DFT results

| Crystal | Space group | System | Theory | Calculated energy gap [eV] | experimental value |
|---|---|---|---|---|---|
| C3 Cr2 Ti2 | R-3m | - | DFT-PBEsol | 0.00 | - |
| Mo9 Ta2 Ti1 | Immm | on the lattice of Hf2TiMo9 | DFT-PBEsol | 0.00 | - |
| Ag1 Al3 Cu3 | R3m | - | hybrid DFT (HSE06) | 0.00 | - |
| Al5 Ir3 Pt2 | P4/mmm | +1% biaxial strain in the (001) plane | hybrid DFT (HSE06) | 0.00 | - |
| Pb1 Se1 Sn1 Te1 | R3m | - | rVV10 | 0.22 | - |
| Ni1 Pt3 S8 | R-3m | - | r²SCAN+D3(BJ) | 0.27 | - |
| RuZn | P4/mmm | on the lattice of FeZn | PBEsol+DMFT | 0.00 | - |
| Ge3 Ni2 Sc2 | Cmcm | -0.5% biaxial strain in the (001) plane | hybrid DFT (HSE06) | 0.00 | - |
| Al1 Co1 Nb1 | P6_3/mmc | on the lattice of NbRuCo | hybrid DFT (HSE06) | 0.00 | - |
| B2 CoFe | - | -0.8% uniaxial strain along [001] | DFT (r2SCAN) | 0.00 | unstrained CoFe (phase not stated): band gap 0 eV (metallic, no gap) |
| Cd1 Li2 Se4 Si1 | Pmn2_1 | - | GW (G₀W₀@HSE06) | 3.68 | - |
| Ba1 O8 Pb5 Zr1 | Immm | - | r²SCAN0 | 2.56 | - |
| Br3 In1 K1 | R-3 | - | DD-PBE0 | 2.81 | - |
| NaAg3HfS4 | Ima2 | - | DFT (r2SCAN) | 1.85 | - |
| WZr2Se3Te3 | Cm | at 4 GPa | hybrid DFT (HSE06) | 0.00 | - |
| Pb5Se4Te | I4/m | - | hybrid DFT (HSE06) | 0.83 | - |